{"compound": "Al3Ca(10-10)", "space_group": "P6_3/mmc", "method": "DFT (r2SCAN)", "work function Φ [eV]": 3.09}